Computed values

[HSE06+D3] bismuth oxyselenide (space group I4/mmm): net magnetic moment = 0.00 μB/atom
[LDA] Lu2ScAu2 (space group P4/mbm): net magnetic moment = 0.00 μB/atom
[PBE] lithium hydrogen difluoride (space group I4̄2d): net magnetic moment = 0.00 μB/atom
[PBE] BaOsPdAs₂ (space group I4/mmm): net magnetic moment = 0.00 μB/atom
[r2SCAN+rVV10] CsYb₂I₄Cl (space group I4/mcm): net magnetic moment = 0.00 μB/atom
[PBE] PrSF (space group P4/nmm) (remark: 4f moments left out): net magnetic moment = 0.00 μB/atom
[r2SCAN+rVV10] sodium bismuth disulfide (space group I4₁/amd): net magnetic moment = 0.00 μB/atom
[PBE] FeV₂O₄ (space group Fd3̄m): net magnetic moment = 0.00 μB/atom; vs experimental value: saturation moment per atom = 0.279 μB (spinel, 4.2 K)
[r2SCAN+rVV10] MgSiTe₃ (space group C2/m): net magnetic moment = 0.00 μB/atom
[PBE0] lithium fluoroborate (space group Cmcm): net magnetic moment = 0.00 μB/atom
[r²SCAN] Li₂Pt (space group P6/mmm): net magnetic moment = 0.00 μB/atom
[r²SCAN] potassium metaphosphate (space group Pbcm): net magnetic moment = 0.00 μB/atom
[r²SCAN] LuHfTaB6 (space group P6/mmm): net magnetic moment = 0.00 μB/atom
[r2SCAN+U] KSrCrF₆ (space group R3) (remark: the magnetic order is undecided): net magnetic moment = 0.33 μB/atom
[r2SCAN+rVV10] (AsCl₃)(AsOCl₃) (space group P1̄): net magnetic moment = 0.00 μB/atom
[r2SCAN+D4] (SOCl₂)₂(Cl₂) (space group P2/c): net magnetic moment = 0.00 μB/atom